Computed values

At the PET-OMat-S (machine-learned potential) level, YZr5Al4 (P4/mmm) shows a softest optical mode frequency at q = 0 (negative if unstable) of 48.07 1/cm.

According to PET-OMAD-S (machine-learned potential), CsRbMgSe2 (I-4m2) has a softest optical mode frequency at q = 0 (negative if unstable) of -66.44 1/cm.

At the PBEsol level, Ba3Sb2O8 (R-3m) shows a softest optical mode frequency at q = 0 (negative if unstable) of -62.14 1/cm, an average ε_∞ of 3.862, a n_∞ (orientational average) of 1.965 and an optical anisotropy Δn (n_e − n_o) of 0.056.

According to PBEsol, SrPtSi3 (I4mm) has a softest optical mode frequency at q = 0 (negative if unstable) of 121.2 1/cm.

At the PET-OMat-S (machine-learned potential) level, ordered Cd0.25Mg0.75O (R3m) shows a softest optical mode frequency at q = 0 (negative if unstable) of 63.24 1/cm.

According to r2SCAN, ZnIr2Sn2 (P-3m1) (on the lattice of MgIr2Sn2) has a softest optical mode frequency at q = 0 (negative if unstable) of 58.84 1/cm.

At the PET-OMat-S (machine-learned potential) level, Ti4Ni3 (P6/mmm) shows a softest optical mode frequency at q = 0 (negative if unstable) of 142.0 1/cm.

At the SevenNet-0 (machine-learned potential) level, ordered Ga0.75Al0.25As0.25Sb0.75 (Pmm2) shows a softest optical mode frequency at q = 0 (negative if unstable) of 51.59 1/cm.

In the lab, CuInS2 (chalcopyrite, I-42d) shows a thermal conductivity of 0.037 W/(cm K). According to r2SCAN, CuAu-ordered copper indium disulfide has a softest optical mode frequency at q = 0 (negative if unstable) of 65.99 1/cm, a directionally averaged lattice thermal conductivity κ_L at 300 K of 10.04 W m⁻¹ K⁻¹, a phonon thermal conductivity perpendicular to the c-axis at 300 K of 10.46 W m⁻¹ K⁻¹, a κ_L,c(300 K) of 9.215 W m⁻¹ K⁻¹ and a directionally averaged lattice thermal conductivity at 300 K without isotope scattering of 10.10 W m⁻¹ K⁻¹.

According to r2SCAN, BaCu2O2 (I41/amd) has a softest optical mode frequency at q = 0 (negative if unstable) of 50.02 1/cm, a directionally averaged lattice thermal conductivity κ_L at 300 K of 3.177 W m⁻¹ K⁻¹, a phonon thermal conductivity perpendicular to the c-axis at 300 K of 3.551 W m⁻¹ K⁻¹, a κ_L,c(300 K) of 2.428 W m⁻¹ K⁻¹ and a directionally averaged lattice thermal conductivity at 300 K without isotope scattering of 3.198 W m⁻¹ K⁻¹.

At the PBEsol level, LuInO3 (P21/m) (on the lattice of LuYO3) shows a softest optical mode frequency at q = 0 (negative if unstable) of 84.56 1/cm, an average ε_∞ of 4.282 and a n_∞ (orientational average) of 2.069.

At the PET-OMat-S (machine-learned potential) level, ScPt2In (P6_3/mmc) shows a softest optical mode frequency at q = 0 (negative if unstable) of 40.38 1/cm.